- tetragonal ordered Sr$_{0.5}$Ca$_{0.5}$TiO$_{3}$ (space group I$\bar{4}$2m, #121): HSEsol (remark: doubtful: it includes the strain energy of another functional's geometry) E$_{mix}$ (ref. CaTiO$_{3}$ and SrTiO$_{3}$, both I4/mcm) 7.932 meV/atom